First-principles data

| Compound | Symmetry | System | Method | Remark | Result |
|---|---|---|---|---|---|
| Zr₃Al₂ | P4₂/mnm, no. 136 | r2SCAN structure | HSE06 + Boltzmann transport with a constant relaxation time | the same calculation in r2SCAN missed its lab check on Hall coefficients for a constant mean free path; so anisotropic that a polycrystal's value can lie far from the mean | ordinary low-field Hall coefficient RH for B ∥ a at 295 K (negative for electrons) 0.589 ×10⁻¹⁰ m³/C; low-field ordinary RH (295 K, H ∥ c) 8.62 ×10⁻¹⁰ m³/C; directional mean of the ordinary Hall coefficient for ωcτ ≪ 1 at 295 K (RH < 0 for electrons) 3.27 ×10⁻¹⁰ m³/C |
| amorphous SiO2 with 4.1 OH per nm² | - | surface O atom (bonded to Si, and to Si of the adsorbate; 0.3 Å below the adsorbate-free surface's top heavy atom; one of 2 alike) beside the adsorbed product of the step O-H* + O-Si(OEt)3* → (O)2Si(OEt)2* + EtOH (earlier: Si(OEt)4 binds at O-H and loses OEt as EtOH), coverage 0.69 per nm² | r2SCAN ΔSCF on r2SCAN+rVV10 geometries | its lab check passed, but had no case like this; one small patch, and a learned potential made the glass; the surface is metastable, as it has a lower form; the product may have lower forms | O 1s core ionization energy (relative to the vacuum level of the surface with no adsorbate, calibrated using one experimental peak) 538.27 eV; O 1s CLS relative to the substrate component 0.06 eV; O 1s initial-state shift vs. the substrate line -0.07 eV; final-state contribution to the O 1s core-level shift relative to the substrate peak 0.13 eV |
| In-Ga-Zn oxide (amorphous, 3:1:2 metal atomic ratio) | - | O atom (bonded to 1 In, 1 Ga and 2 Zn; 3.71 Å from the defect) at interstitial H (charge +1; as a hydroxyl; nearest metals Zn at 2.3 Å, Zn at 2.3 Å, Zn at 2.5 Å, In at 2.6 Å and In at 2.7 Å) | HSE06 on r2SCAN geometries | such values missed their lab check; a learned potential made the glass | ¹⁷O QCC (C_Q) -2.29 MHz |
| bare (111) face of copper | - | reaction RuO4 → RuO4* (between the inhibitors) at a full inhibitor layer of benzotriazole (bound by benzotriazole → C6H4N3* + ½ H2; 4.7 per nm²), less one molecule per cell,, 1.48 nm² cell | r2SCAN+rVV10 | not checked against measurements; the inhibitors move aside, over an unknown barrier | adsorbed-product state energy with respect to the isolated reactants -3.07 eV |
| Cl on the Al site at the coincidence interface between NiAl(110) and Si-terminated 3C-SiC(111) | - | one solute atom per 1.16 nm², matched at 10:14 surface cells, rotated by 10.9°, SiC strained by 1.4% and -0.6% | RPBE | not checked against measurements; an idealized interface, with no sites tried inside the SiC | solute segregation energy to the energetically preferred site from a substitutional site in bulk NiAl (negative if bound) -2.51 eV |
| isolated Ru atom dissolved in a-SiO₂ (OH:Si = 1:6) | - | charge 0, mean over cells | DD-PBE0 on r2SCAN geometries | not checked against measurements; the glass is a bond-switching model; a lower path may be missing | Em (10 Å, from lowest-energy site) 2.18 eV |
| [Ce(C₂H₄NO₂)₂(H₂O)₅]⁺(aq) | - | tricapped trigonal prismatic, doublet, ligand bound by 2 amine N and 2 carboxyl O; ligand, in any protonation state: glycinate | ωB97M-V/SMD//B3LYP-D4 with no outer waters | - | lowest Ce–O(carboxyl) Wiberg bond index 0.39; highest Wiberg bond index for coordination of the ligand's carboxyl oxygen to cerium 0.41; lowest Wiberg bond order from Ce to the ligand's amine N 0.31; highest Wiberg bond order from Ce to the ligand's amine N 0.32; smallest Ce–O(water) Wiberg bond index (WBI) 0.27; max. WBI(Ce–OH2) 0.28 |
| In-Ga-Zn oxide (amorphous, 5:1:3 metal atomic ratio) | - | In atom (neighbours O at 2.07, 2.16, 2.19, 2.27 and 2.32 Å; nearest metal Zn at 2.94 Å; 1.99 Å from the defect) at an O vacancy (charge +1; the missing O was bonded to 4 In; nearest metals In at 2.0 Å, In at 2.0 Å, In at 2.3 Å, In at 3.6 Å and In at 3.7 Å) | HSE06 on r2SCAN geometries | not checked against measurements; a learned potential made the glass; it may ionize in a larger cell; this method's Ga and In couplings were 30 to 70% too small in two measured radicals; the isotropic part lacks core polarization; this form is never the stable one in HSE06 | Fermi contact term for ¹¹⁵In 1289 MHz; principal hyperfine parameter Aii of ¹¹⁵In (smallest in magnitude) 1249 MHz; middle eigenvalue of the In-115 hyperfine matrix (ordered by magnitude) 1252 MHz; ¹¹⁵In hyperfine coupling tensor principal component (largest in magnitude) 1367 MHz |
| Ca₃Al₂Ge₂ | Immm, no. 71 | r2SCAN structure, axes a < b < c | r2SCAN + spin-orbit coupling + Boltzmann transport with a constant mean free path | not checked against measurements | transverse orbital magnetoresistance Δρ/ρ at Bλ = 100 T nm (averaged over three axes) 0.60 %; transverse orbital magnetoresistance Δρ/ρ at Bλ = 1000 T nm (averaged over three axes) 28 %; orbital Δρ∥/ρ0 averaged over three axes at Bℓ = 100 T·nm 0.38 %; orbital Δρ∥/ρ0 averaged over three axes at Bℓ = 1000 T·nm 12 % |
| zinc-blende ZnSe | F4̄3m, no. 216 | tantalum on the zinc site, with the pure elements as reservoirs | rev-vdW-DF2 with HSE06 band edges | not checked against measurements | midgap formation energy 2.61 eV; thermodynamically stable charge state at EF = E_VBM + Eg/2 1 e |
| near-interface Si dangling bond with three C back-bonds at SiO₂/4H-SiC(11̄00) | - | 0.2 Å into the 4H-SiC from interface 1, total charge 0, reaction: Si• + H2 → Si-H + H | hybrid DFT (HSE06) | one path at one site in one model; the end was held apart, and is no minimum; a doubtful saddle; no saddle lies above both ends; this method missed its lab check | back-reaction barrier, Eb,rev 0.00 eV |
| Ge(001) surface with a 2×1 surface unit cell and H termination | - | reaction H* + H* → H2(g) (recombinative desorption; both atoms leave one Ge atom) with both atoms from the first of two neighbouring top atoms that aren't dimerised (GeH-H and SnH-H), 2.56 nm² cell | r2SCAN+rVV10 | - | transition-state interatomic distance of the H–H bond made in the reaction 1.23 Å; TS bond length of the shorter of the two Ge–H bonds that are cleaved 1.60 Å; TS bond length of the longer of the two Ge–H bonds that are cleaved 1.71 Å; minimum possible magnitude of the imaginary frequency at the saddle point 1142 cm⁻¹ |
| polar orthorhombic (Pca21) ZrO2 with Ca on 3.12% of the cation sites and compensating vacancies on 1.56% of the O sites | - | (111) film at +1% biaxial strain, one quasi-random Zr31CaO63 cell, single domain, axis 1 the long one and 3 along the polarization as counted from fluorite | DFT (r2SCAN) | not checked against measurements | second-order elastic constant C44 77 GPa; second-order elastic constant C55 67 GPa; second-order elastic constant C66 101 GPa |
| Sc- and Ta-codoped o-Hf₀.₅Zr₀.₅O₂ (Pca2₁), Sc at 6.25% and Ta at 6.25% of the cation sublattice | - | stress-free, one quasi-random Hf14Zr14Sc2Ta2O64 cell | DFT (r2SCAN) | not checked against measurements | orientationally averaged ε∞ 4.92 |
| vacancy of Li at the 180° domain wall on (11-20) in R3c LiNbO3 | - | the Y wall, charge -1, defect at (0.25, 0.25, 0.25) of the non-polar parent's rhombohedral cell, one defect per 82 Å² of wall | LDA on r2SCAN+rVV10 geometries | not checked against measurements | pristine-wall migration barrier for the same area of wall 0.141 eV |
| dissociation of adsorbed OSiO into SiO* and O* on Al-terminated Al₃Ti(110) | - | - | RPBE//rev-vdW-DF2 | not checked against measurements; the surface itself rearranges | reaction energy at infinite separation of the adsorbed species -0.03 eV |
| decomposition of surface-bound CH₃CH₂CH₂C to surface-bound CH₃CH₂CHC and hydrogen adatom on W(110) | - | - | r2SCAN+rVV10//rev-vdW-DF2 | the same calculation in rev-vdW-DF2 missed its lab check | ETS − EIS, with the adsorbed reactant as initial state 0.45 eV |
| alpha-GaN | - | sodium on the gallium site, charge -2, no free-carrier scattering, averaged over directions | PBEsol (partly with r2SCAN force constants) + T-matrix and Boltzmann transport | the same calculation in r2SCAN missed its lab check on dopants that give free carriers; the defect's scattering is probably a little low | phononic thermal conductivity at 300 K with 1 × 10¹⁷ defects per cubic centimeter 224 W m-1 K-1; κ_lat(300 K) at a defect concentration of 1×10¹⁸ cm⁻³ 222 W m-1 K-1; kL (300 K, defect conc. 1e19 cm⁻³) 204 W m-1 K-1; lattice thermal conductivity κL (300 K, 1e20 defects/cm³) 127 W m-1 K-1; phononic thermal conductivity at 300 K with 1 × 10²¹ defects per cubic centimetre 44.1 W m-1 K-1 |
| bare Ru(0001) | - | tricarbonyl(trimethylenemethane)ruthenium adsorbed on a full inhibitor layer of hexanethiol (bound by HexSH → C6H13S* + ½ H2; 5.7 per nm²), less one molecule per cell,, 1.57 nm² cell | transition-state theory on rev-vdW-DF2//r2SCAN+rVV10 | not checked against measurements; with estimated vibrations | log10 k_des (k_des in s⁻¹) for desorption of the intact molecule at 150 °C 12.9 |
| vapor-phase SiH₂Cl₂ addition to WOCl₄ producing W(SiH₂ClO)Cl₅ | - | - | r2SCAN-D4//ωB97X-D3(BJ) | not checked against measurements | Δ‡H at 298 K (singlet PES, referenced to separated reactants) 75.2 kJ/mol |
| a-WO₃ surface (4.1 OH nm⁻²) representing the native oxide of tungsten | - | reaction EtOH → OEt* + H* (by O-H scission; EtOH = ethanol), 1.46 nm² cell | ωB97M-V//r2SCAN+rVV10 | not checked against measurements; one patch of a glass that a learned potential made | adsorbed-product state energy with respect to the isolated reactants -0.55 eV |
| ordered Hf₀.₅Zr₀.₅O₂ | Pc, no. 7 | aluminum on the zirconium site neighboring the oxygen vacancy, polar orthorhombic phase, Hf and Zr in alternate (001) planes, charge +2, spin 1/2, on the O site with 2 Hf and 2 Zr at a mean 2.19 Å, about C1 symmetry, nucleus: Zr with 7 O at 2.04 to 2.29 Å, 3.69 Å from the atom with the most spin | PBEsol on HSE06 geometries | the isotropic part lacks core polarization | ⁹¹Zr anisotropic hyperfine coupling constant b (A∥ = a + 2b) -0.32 MHz |
| melt-quenched amorphous InGaZnO₄ (quench rate 3 K/ps) | - | In atom (bonded to 5 O; 2.57 Å from the defect) at an O vacancy holding two H (charge +2; as one H on metal and a hydroxyl; the missing O was bonded to 3 In and 1 Zn; nearest metals In at 2.1 Å, In at 2.1 Å, In at 2.6 Å, Zn at 2.7 Å and Ga at 3.2 Å) | HSE06 on r2SCAN geometries | such values missed their lab check, which had only other elements; a learned potential made the glass | QCC C_Q for In-115 205 MHz |
| monoclinic HfO₂ | P2₁/c, no. 14 | boron at an interstitial site | DFT (r2SCAN) | - | Bader charge on B for defect charge state q = +3 2.40 e; Bader charge on B for defect charge state q = +1 1.12 e; Bader charge on B for defect charge state q = -1 0.04 e |